Computed values

At the PBE level, a neutral Ta-on-B antisite (site 2 of 2) in ordered BTa$_{0.5}$Nb$_{0.5}$O$_{4}$ (No. 119) (48-atom cell) shows a net spin magnetic moment per cell of 2 μB and a highest spin magnetic moment among all atomic sites of 0.529 μB.

At the r2SCAN level, Ga6As2PSb3 (P31m) shows a theoretical energy band gap of 0.00 eV.

According to r2SCAN, Mg$_{2}$Cu$_{3}$Si(10-10) surface (No. 194) (12.9 Å film) has a surface energy of 1.36 J/m².

According to MEAM (force field), the (11-20) surface of PdNi (P-6m2) (4.1 Å film) has a surface energy of 1.56 J/m².

According to LDA, ordered ZrSn$_{0.5}$Ge$_{0.5}$SiN$_{4}$ (No. 6) (remark: doubtful: it includes the strain energy of another functional's geometry) has an E$_{mix}$ (ref. Sn$_{3}$GeSi$_{2}$N$_{8}$ and Zr$_{3}$GeSi$_{2}$N$_{8}$, both Pm) of -11.33 meV atom⁻¹.

According to PET-OMat-S (machine-learned potential), a sheet of PdNb$_{2}$Se$_{3}$S$_{3}$ has a ΔE$_{mix}$ vs. isostructural 2D PdNb$_{2}$S$_{6}$ and 2D PdNb$_{2}$Se$_{6}$ of 0.227 meV atom⁻¹.

At the PBEsol level, a neutral C vacancy in ZrWC$_{2}$ (No. 166) (28-atom cell) shows an electronic density of states near the Fermi level (within about 0.4 eV) of 0.327 states/eV per atom.

At the PBEsol level, a neutral N vacancy (site 3 of 6) in InGa$_{2}$N$_{3}$ (No. 156) (36-atom cell) shows an avg. 1NN radial relaxation around the defect (+ outward, − inward) of -0.085 Å and a maximum host-atom displacement of 0.175 Å.

According to MACE-MPA-0 (machine-learned potential), HfSnSiGeO$_{8}$ (No. 119) has a formation energy from the elements of -2.50 eV per atom.

According to vdW-DF-C09, ordered Sc$_{0.5}$Ga$_{0.5}$N(11-20) surface (No. 156) (10.2 Å film) has a conduction band minimum below the vacuum level of 2.39 eV.

At the vdW-DF level, the (11-20) surface of InAlO3 (R3c) (7.7 Å film) shows an IP of 6.66 eV.

At the PBE level, Al$_{6}$AsP$_{5}$ (No. 157) shows a volume of 21.3 A^3/atom.

According to PBE, the (010) surface of TiTaWMo (Cmm2) (9.1 Å film) has a WF of 4.32 eV.

At the PBEsol level, a Zr dopant on a Pb site (site 2 of 2) in LiBiPb$_{2}$O$_{6}$ (No. 146) (1 in 6) shows a lattice parameter a of 5.731 Å, a c of 14.56 Å, an avg. dopant–NN distance (6 neighbors) of 2.108 Å and a volume change per atom of -1.170 %.

According to optB88-vdW, a Hf dopant on a Ti site in FeB-type titanium monoboride (6.25% Hf) has an electronic density of states near the Fermi level (within about 0.4 eV) of 0.538 states/eV per atom.

According to PBEsol, a (111)-oriented surface of Fe (iron) (No. 225) (15.7 Å film) (remark: doubtful) has a WF of 5.33 eV. In the lab, Fe (bcc, Im-3m) shows a work function of 4.81 eV (single crystal, (111) face, photoemission).